Computed values

1. α-germanium(II) telluride(112̄0) slab, thickness t = 8.3 Å: HSE06@PBE calculated E_gap 0.91 eV [measured: bulk GeTe (R3m): optical gap = 0.5 eV]